Computed values

HfZrO4 (#7), N–N defect pair (N_O–N_O), ordered phase of the alloy, minimum-energy defect configuration at each q by r2SCAN (remark: the spin is unsure; its two charges lie on unlike sites or axes; not checked against measurements) → ε(2+/+) − Ev 1.55 eV, ∂(ε(+2/+1) − E_VBM)/∂P -13 meV/GPa, pressure coefficient of the (+2/+1) transition level relative to the conduction band, as depth below the CBM 26 meV/GPa
AlN, Mo substitutional on Al (Mo_Al), charge -1, spin 2, about C1 symmetry, nucleus: Al with 4 N at 1.82 to 1.90 Å, 3.19 Å from the atom with the most spin by DD-PBE0 on HSE06 geometries → ²⁷Al nuclear quadrupole coupling constant (NQCC) -4.82 MHz, Voronoi atomic spin population ρ 0.037 electrons
m-ZrO2, Ti–C defect pair (Ti_Zr–C_O), charge +1, spin 1/2, on the O site with 3 Zr at a mean 2.09 Å, about C1 symmetry, nucleus: O with 3 Zr at 2.04 to 2.15 Å, 2.85 Å from the atom with the most spin by HSE06 (remark: this charge is never the stable one) → ¹⁷O principal hyperfine coupling constant (smallest in magnitude) -9.85 MHz, principal component of A(¹⁷O) with the second-largest magnitude -9.97 MHz, ¹⁷O A-tensor eigenvalue of largest magnitude -23.0 MHz, core correction A1c to the ¹⁷O Fermi-contact hyperfine coupling 3.33 MHz
bare Mo(110), band of the Mo-C stretch of C bonded to three Mo, O and W (mixed with the skeletal bend at C bonded to O and W; skeletal bend at W bonded to five C and four Mo; the higher in wavenumber of 2 such; one mode per cell) at the reacting site after the step W(CO)6 → W(CO)5* + CO*, 1.1 nm² cell by rev-vdW-DF2 (remark: not checked against measurements; the product may have lower forms) → IR intensity per cell with the field normal to the surface 0.1 km/mol
(2×1)-reconstructed Si0.5Ge0.5(100) surface with each dimer atom capped by a single H, band of the antisymmetric N-C stretch of CH3 bonded to N (3 modes per cell) at the reacting site after the step Si-H* + Hf(NMe2)4 → Si-Hf(NMe2)3* + HNMe2, slab model with a cell area of 1.2 nm² by r²SCAN+rVV10 (remark: one random arrangement of the alloy; the product may have lower forms) → lowest harmonic normal-mode frequency within the band 1175 1/cm, maximum harmonic wavenumber among the band's modes 1191 1/cm
single Co adatom on a pseudomorphic Co bilayer on the Rh(111) surface by transition-state theory on RPBE with PBEsol's prefactor (remark: not checked against measurements; it's partly embedded in the top layer; the added element's arrangement is assumed) → site-to-site jump frequency per path along the easiest direction at 25 °C 4.9e+10 s⁻¹, site-to-site jump frequency per path along the easiest direction at 100 °C 1.3e+11 s⁻¹
amorphous phase of Ru72Ta18C10, from a melt-quench simulation by PBEsol (remark: a learned potential made the glass) → electronic density of states at the Fermi energy 0.81 states/(eV atom)
clean (001)-oriented monoclinic HfO2 surface, Si atom (bonded to N and 3 C) of intact adsorbed SiMe3(NMe2), at a coverage of 0.95/nm² by r²SCAN ΔSCF on r²SCAN+rVV10 geometries (remark: not checked against measurements; the surface is metastable, as it has a lower form; a bond of the surface opens) → Si 2p3/2 BE shift relative to gas-phase TMSDMA (Si bonded to N and 3 C) 0.68 eV, Si 2p3/2 initial-state CLS relative to the Si bonded to N and 3 C in the free SiMe3(NMe2) molecule 1.75 eV, final-state component of the Si 2p3/2 core-level shift (CLS) vs. Si bonded to N and 3 C in gas-phase Me3SiNMe2 -1.07 eV
non-crystalline In–Ga–Zn oxide with [In]:[Ga]:[Zn] = 1:2:1, O atom (of those within 4 Å) whose 1s level changes most at an O vacancy (charge 0) by LAK on r²SCAN geometries (remark: such values missed their lab check; a learned potential made the glass; some sites include a lasting rearrangement of the glass) → site-averaged magnitude of C_Q for ¹⁷O coordinated to 1 In and 2 Ga (4 sites) 5.16 MHz, size of the quadrupole coupling C_Q of ¹⁷O, mean over the 9 sites where it's bonded to 1 In, 1 Ga and 1 Zn 4.76 MHz, size of the quadrupole coupling C_Q of ¹⁷O, mean over the 3 sites where it's bonded to 1 In, 1 Ga and 2 Zn 2.26 MHz
reaction Ru(Me-amd)2(CO)2* + O* → Ru(Me-amd)2(CO)* + CO2* on Ru(0001) precovered with 5.0 O per nm², 1.59 nm² cell, Me-amd: N,N'-dimethylacetamidinate by harmonic transition-state theory on optB88-vdW//rev-vdW-DF2 (remark: the same calculation in rev-vdW-DF2 missed its lab check on clean surfaces' barriers; the barrier may be far too high, as the path may not begin at the reactant's lowest pose; a lower path, on which other bonds change too, may exist; the barrier may be too low, as DFT didn't follow the whole path; DFT didn't follow the whole path; may be too fast, as any rise to the separated fragments isn't counted) → log10 k_fwd (s⁻¹ per site, unit coverages) at 200 °C -13.2, log10 k_fwd (s⁻¹ per site, unit coverages) at 300 °C -8.3, log10 k_fwd (s⁻¹ per site, unit coverages) at 400 °C -4.8
orthorhombic Ta3N5, Rh substitutional on Ta (Rh_Ta), Wyckoff position 8f, coordinated by 6 N at 2.09 Å on average by r2SCAN (remark: the spin is unsure) → number of singly occupied orbitals in the -2 charge state 0.0
amorphous InZnO_x (In/Zn = 1/5), Zn atom (bonded to 4 O; 3.67 Å from the defect) at an O vacancy holding one H (charge -1; as H on metal; the missing O was bonded to 2 In and 2 Zn; nearest metals Zn at 1.8 Å, Zn at 2.0 Å, In at 2.3 Å, In at 2.7 Å and Zn at 3.4 Å) by r2SCAN (remark: such values missed their lab check; a learned potential made the glass; it may ionize in a larger cell; metals trap two of the electrons, and in HSE06 such forms are almost never as stable as charge +1) → ⁶⁷Zn C_Q -11.1 MHz, quadrupole asymmetry parameter η 0.81
single ruthenium adatom at the B-type step edge, with its triangular microfacet, on rhenium (0001) by transition-state theory on r²SCAN+rVV10 (remark: this method missed its lab check on barriers) → hopping rate per path for step descent at 25 °C 1.9 s⁻¹, hopping rate per path for step descent at 100 °C 540 s⁻¹, hopping rate per path for step descent at 250 °C 350000 s⁻¹, hopping rate per path for step descent at 400 °C 1.3e+07 s⁻¹
bare wurtzite ZnO(10-10), ordered monolayer of the thiol C11H25NS (R-SH → RS* + H*, R = 11-aminoundecyl, H* on a surface anion), Γ = 2.98 molecules nm⁻², 1/cell by optB88-vdW on rev-vdW-DF2 geometries (remark: not checked against measurements) → average reaction energy per adsorbate (uncoated surface and gas as reference, negative = favourable) -3.28 eV
a-SiO2 (4.1 OH/nm²), band of the Si-O stretch of OH bonded to Si (mixed with the motion of the slab's own bonds; Si-O stretch of O bonded to Mo and Si; the lower in wavenumber of 2 such; 5 modes per cell) at the reacting site after the step O-H* + O-MoCl4* → (O)2MoCl3* + HCl (earlier: MoCl5 binds at O-H and loses Cl as HCl), slab model with a cell area of 1.5 nm² by r²SCAN+rVV10 (remark: such values missed their lab check in r2SCAN+rVV10; one small patch, and a learned potential made the glass; the product may have lower forms) → lowest harmonic normal-mode frequency within the band 936 1/cm, maximum harmonic wavenumber among the band's modes 998 1/cm
one oxygen atom introduced into the amorphous Ni60Nb40 structure, in one cell, at the most stable site, with nearby atoms Ni 2.03, Nb 2.07, Nb 2.14, Nb 2.15, Nb 2.15 Å away, without zero-point energy by PBEsol on rescaled r²SCAN geometries (remark: not checked against measurements; a learned potential made the glass) → solution energy per atom at the most stable site relative to triplet O2 gas -3.29 eV
GaN capped with SiO2 on its polar surfaces, N vacancy (charge +3; 1.3 Å into the GaN from the interface at the Ga face (0001) of GaN; nearest its centre are O at 0.2 Å, Ga at 1.8 Å and Ga at 2.0 Å) in a stack by PBEsol on HSE06 geometries (remark: atoms' shifts narrowly missed their lab check; one small model of the interface; includes a wider rearrangement of the stack; atoms move off their sites) → initial-state N 1s core-level shift (CLS) in binding energy due to the defect for a single atom at 3.3 Å from its centre (lower in value of 2 inequivalent sites there) 0.87 eV, defect-induced N 1s XPS binding energy shift in the initial-state approximation for the one atom of the higher-valued of 2 types located 3.3 Å from the center of the defect 1.21 eV, initial-state contribution to the defect-induced Ga 2p binding-energy shift of an atom 3.6 Å from the defect's center 1.52 eV
orthorhombic MgZnO2 (#26), W substitutional on Zn (W_Zn), ordered alloy by r²SCAN with HSE06 band edges (remark: an unsure finite-size correction; such peaks were too low in GaN) → Eem (radiative h⁺ capture, initial charge +2) 0.89 eV
aqueous cleavage of the Sn-O bond of Sn(OH)3-OGa(OH)2(H2O) (a cluster model of an oxide of In, Ga, Zn or Sn, such as IGZO or ITO) by acid hydrolysis with H3O⁺, 3 extra explicit H2O, [etchant] = 1 M, hydrolysis pathway by r²SCAN-D4/SMD//B3LYP-D4 (remark: this method missed its lab check; the metal has fewer neighbors than in many solids, so may react far more easily than its film; the metal may hold too few waters; ωB97M-V's barriers on metals are below measured ones; forms with a further bridge, which can be much lower, were left out) → effective activation Gibbs energy at 25 °C (maximum rise above the lowest preceding minimum, reactants included) 47.7 kJ/mol, base-10 logarithm of the per-bond Eyring rate in s⁻¹ at 25 °C and an etchant concentration of 1 mol L⁻¹ 4.4
[Al(C8H4O4)(H2O)4]⁺(aq), octahedral, singlet, ligand bound by 2 carboxyl O; ligand, in any protonation state: phthalate by B3LYP-D4/C-PCM with no outer waters → highest normal-mode frequency (harmonic) 3810 1/cm
cubic Ta (#229), substitutional Cr dopant (Cr_Ta) by optB86b-vdW on r²SCAN geometries (remark: not checked against measurements) → heat of solution of Cr from bulk chromium 0.42 eV
CH3NH_ad → CH3N_ad + H_ad on the (010) facet of ScSi terminated by both Sc and Si (axis lengths c < a < b) by rev-vdW-DF2 (remark: this method missed its lab check) → activation energy from the adsorbed reactant 1.56 eV
0.25 ML O(fcc)/Ir(111)-(2×2), Cl atom (in Cl4Nb; bonded to Nb, and to Ir of the surface; Cl-Nb 2.52 Å, Cl-surface Ir 2.42 Å; one of 2 alike) of reacted NbCl5 (split into Cl4Nb (on Ir and O) and Cl (on Ir)), at a coverage of 0.98/nm² by PBEsol ΔSCF on r²SCAN+rVV10 geometries (remark: its lab check passed, but had no case like this; other products may be lower) → Cl 2p3/2 core-level binding energy relative to EF (calibrated against one experimental peak) 198.22 eV
reaction of H3O⁺(aq) with the GeO2 model cluster Ge(OH)3-OGe(OH)3 that hydrolyzes the Ge–O bond, explicit solvation by 4 further H2O, 1 mol dm⁻³ etchant, associative mechanism as an alternative to the lowest route found by PBE0-D3(BJ)/SMD//B3LYP-D4 (remark: this method missed its lab check; probably too high, as the hydronium must stay beside the bond) → effective activation Gibbs energy at 25 °C (maximum rise above the lowest preceding minimum, reactants included) 45.1 kJ/mol